First-principles data

Task: estimate the MACE-MPA-0 (machine-learned potential) result for AuCo2Sn4 [R-3m, No. 166].
Answer: wavenumber of the lowest-lying optical phonon at the Brillouin zone centre (negative if imaginary) 67.21 cm⁻¹

Task: estimate the r2SCAN result for S substituting for P (SP) (3-fold site) in CdCsInP2 [C2/m, No. 12] (1 in 12).
Answer: lattice parameter a 13.97 Å, b 4.460 Å, c-axis lattice parameter 10.18 Å, average nearest-neighbor distance at the 3-coordinate dopant site 2.689 Å and atomic volume change ΔΩ/Ω0 0.937 %